DFT results

crystal  space group  method  computed Eg sampled on the k-grid (possibly larger than the full-zone gap, set to 0 when less than 0.1 eV) [eV]
Sr2Ni3O5  Immm, no. 71  DFT-r2SCAN  0.18
Pb4Cr2O7  Cmce, no. 64  DFT-r2SCAN  0.94
Ca3Mn2TiO8  P1  PBE+U  0.42
Mn7Ni8Sn  R-3m, no. 166  DFT-PBE  0.00
KMnZn3F9  P-6c2, no. 188  DFT-r2SCAN  2.04
Cu4V3Sn4  Immm  DFT-PBE  0.00
CaFeCoO4  Pmmn, no. 59  DFT-r2SCAN  1.38
Li2V3TeO8  P6_3mc, no. 186  PBE+U  0.37
Ta5V2Fe6  R-3m, no. 166  DFT-PBE  0.00
GdTi4Cu8  I4/mmm, no. 139  PBE+U  0.00
RbPtNiF5  Imma, no. 74  DFT-r2SCAN  0.77
Ag2MnCr3O8  R3m  DFT-r2SCAN  0.00